Simulation summary

With DFT-PBEsol, we obtain for tetragonal K₃O₄F in I4/mmm, no. 139 a compression modulus of 27 GPa.
With DFT (r2SCAN), we obtain for Ga4Te3Se3 in P1 (at 4 GPa) a lattice parameter a of 6.758 angstrom, a unit-cell edge length b of 6.824 angstrom, a c of 6.851 angstrom, a density of 5.728 g/cm³, a mean nearest-neighbor separation of 2.425 angstrom and a minimum first-shell distance around Ga of 2.326 angstrom.
With DFT (r2SCAN), we obtain for L10 AuCu in P4/mmm, no. 123 (+1% strain applied along the [110] axis) (remark: without LO-TO splitting) a maximum zone-center phonon frequency (no LO-TO splitting) of 193 cm-1.
With DFT-PBEsol, we obtain for rhombohedral InAl₂ in R3̄m, no. 166 a volume of 22.6 Å³ per atom.
With HISS, we obtain for tetragonal TaPd₂Pt in P4/mmm, no. 123 a calculated energy gap of 0.00 eV.
Calculations on BaEu5Ca2Mg4 in I4/mmm with DFT (r2SCAN) (remark: doubtful: the cell and its end members may not have kept one structure) yield a ΔE_mix vs. P4/mmm Ba₃CaMg₂ and P4/mmm Eu₃CaMg₂ of 11.40 meV per atom.
With MACE-MPA-0 (machine-learned potential), we obtain for tetragonal SrRhSn in P4/nmm, no. 129 (remark: without LO-TO splitting) a maximum zone-center phonon frequency (no LO-TO splitting) of 164 cm-1.
With SCAN, we obtain for cubic LiTaRuGe in F4̄3m, no. 216 a volume of 13.8 Å³ per atom.
With DFT-PBEsol, we obtain for triclinic In₂AlGaSe₆ in P1, no. 1 (remark: without LO-TO splitting) a maximum zone-center phonon frequency (no LO-TO splitting) of 382 cm-1.
Calculations on orthorhombic TiV₂C₂ in Immm, no. 71 with hybrid DFT (HSE06) yield a ΘD (elastic) of 808.4 K.
With DFT (r2SCAN), we obtain for cubic Ni₆Cu₂C in Fm3̄m, no. 225 an intrinsic resistivity at 300 K of 6.8 micro-ohm cm.
Calculations on Mg4Nb2PdAu5 in I4/mmm with PET-OMat-S (machine-learned potential) yield a transverse wave speed cT in a polycrystalline solid of 1.917 km/s and a ΘD (elastic) of 246.7 K.